First-principles data

Sc₄NiIr₃ (space group I4/mmm) by r2SCAN -> shear modulus 65.3 GPa, Young's modulus 173 GPa, Poisson ratio 0.32, density 10.3 g/cm³, hydrostatic bulk modulus 161 GPa, universal anisotropy index 0.39
Y₃Pd₂Zn₃ (space group P-62m) by r2SCAN -> shear modulus 23.5 GPa, Young's modulus 63.9 GPa, Poisson ratio 0.36, density 6.70 g/cm³, hydrostatic bulk modulus 76.9 GPa, universal anisotropy index 0.34
Ti₄N₃ (space group C2/m) by r2SCAN -> shear modulus 146 GPa, Young's modulus 363 GPa, Poisson ratio 0.25, density 5.16 g/cm³, hydrostatic bulk modulus 238 GPa, universal anisotropy index 0.14
Hf2InN (space group R3m) by r2SCAN -> shear modulus 98.3 GPa, Young's modulus 243 GPa, Poisson ratio 0.24, density 12 g/cm³, hydrostatic bulk modulus 154 GPa, universal anisotropy index 0.10
Al2GeO4F2 (space group Pnma) by r2SCAN -> shear modulus 95.4 GPa, Young's modulus 235 GPa, Poisson ratio 0.23, density 4.16 g/cm³, hydrostatic bulk modulus 144 GPa, universal anisotropy index 0.13
CaNiGa₆ (space group P4/mmm) by r2SCAN -> shear modulus 37.3 GPa, Young's modulus 96.8 GPa, Poisson ratio 0.30, density 6.09 g/cm³, hydrostatic bulk modulus 79.2 GPa, universal anisotropy index 0.16
C12H12N4O3 (space group P-1) by r²SCAN+rVV10 -> shear modulus 6.4 GPa, Young's modulus 17.1 GPa, Poisson ratio 0.33, density 1.58 g/cm³, hydrostatic bulk modulus 15.1 GPa, universal anisotropy index 7.2
Cs4ZnO3 (space group P21/c) by r²SCAN+rVV10 -> shear modulus 10.1 GPa, Young's modulus 27.1 GPa, Poisson ratio 0.34, density 5.24 g/cm³, hydrostatic bulk modulus 27.5 GPa, universal anisotropy index 0.32
Sr₂Ni₅Zn₅ (space group Pmmm) by r2SCAN -> shear modulus 49.1 GPa, Young's modulus 126 GPa, Poisson ratio 0.28, density 6.99 g/cm³, hydrostatic bulk modulus 96.1 GPa, universal anisotropy index 0.14
BaHfV₂O₈ (space group P-3m1) by r2SCAN -> shear modulus 31.2 GPa, Young's modulus 81.6 GPa, Poisson ratio 0.31, density 4.55 g/cm³, hydrostatic bulk modulus 69.2 GPa, universal anisotropy index 0.89
SrPd₃Au₂ (space group P6/mmm) by r2SCAN -> shear modulus 45.4 GPa, Young's modulus 120 GPa, Poisson ratio 0.32, density 11.3 g/cm³, hydrostatic bulk modulus 111 GPa, universal anisotropy index 0.22
Sc₂AuGa (space group P4/mmm) by r2SCAN -> shear modulus 39.5 GPa, Young's modulus 104 GPa, Poisson ratio 0.32, density 7.74 g/cm³, hydrostatic bulk modulus 97.3 GPa, universal anisotropy index 1.4
Sc3Ir4Zn (space group R-3m) by r2SCAN -> shear modulus 78.3 GPa, Young's modulus 206 GPa, Poisson ratio 0.32, density 12.8 g/cm³, hydrostatic bulk modulus 187 GPa, universal anisotropy index 0.19
Y₃TaO₇ (space group P-1) by r2SCAN -> shear modulus 88.0 GPa, Young's modulus 224 GPa, Poisson ratio 0.27, density 6.37 g/cm³, hydrostatic bulk modulus 163 GPa, universal anisotropy index 0.22
AgBSe2 (space group P-1) by r²SCAN+rVV10 -> shear modulus 9.2 GPa, Young's modulus 23.4 GPa, Poisson ratio 0.27, density 4.78 g/cm³, hydrostatic bulk modulus 15.9 GPa, universal anisotropy index 1.6
vacancy-ordered double perovskite Cs₂TiI₆ by r²SCAN+rVV10 -> shear modulus 7.5 GPa, Young's modulus 19.2 GPa, Poisson ratio 0.27, density 4.79 g/cm³, hydrostatic bulk modulus 14.2 GPa, universal anisotropy index 0.87
SrCoAs₂O₇ (space group P2₁/c) by r²SCAN+U -> shear modulus 33.9 GPa, Young's modulus 85.8 GPa, Poisson ratio 0.27, density 4.46 g/cm³, hydrostatic bulk modulus 60.1 GPa, universal anisotropy index 0.39
LiYW₂O₈ (space group P2/c) by r2SCAN -> shear modulus 37.8 GPa, Young's modulus 99.8 GPa, Poisson ratio 0.32, density 6.73 g/cm³, hydrostatic bulk modulus 82.6 GPa, universal anisotropy index 2.4 [lab value: density 6.73 g/cm³ (wolframite type, single crystal)]
BaPd₄B (space group Pnma) by r2SCAN -> shear modulus 39.9 GPa, Young's modulus 106 GPa, Poisson ratio 0.33, density 9.12 g/cm³, hydrostatic bulk modulus 105 GPa, universal anisotropy index 0.23
Ba₄GaSn₃ (space group Pmm2) by r2SCAN -> shear modulus 18.1 GPa, Young's modulus 44.9 GPa, Poisson ratio 0.24, density 5.18 g/cm³, hydrostatic bulk modulus 29.2 GPa, universal anisotropy index 0.50
Pt₃Cu₃Zn₂ (space group Pmmm) by r2SCAN -> shear modulus 66.7 GPa, Young's modulus 179 GPa, Poisson ratio 0.34, density 14 g/cm³, hydrostatic bulk modulus 190 GPa, universal anisotropy index 1.2
SrAgSb (space group P6₃/mmc) by r²SCAN+rVV10 -> shear modulus 32.2 GPa, Young's modulus 79.5 GPa, Poisson ratio 0.23, density 6.27 g/cm³, hydrostatic bulk modulus 45.4 GPa, universal anisotropy index 0.50
Nb3In (space group Cmcm) by r2SCAN -> shear modulus 59.2 GPa, Young's modulus 158 GPa, Poisson ratio 0.33, density 8.72 g/cm³, hydrostatic bulk modulus 156 GPa, universal anisotropy index 0.56
K₂Au₂SnS₄ (space group P-1) by r²SCAN+rVV10 -> shear modulus 9.6 GPa, Young's modulus 25.3 GPa, Poisson ratio 0.32, density 5.03 g/cm³, hydrostatic bulk modulus 22.8 GPa, universal anisotropy index 1.4 [lab value: density 4.941 g/cm³ (triclinic, X-ray density)]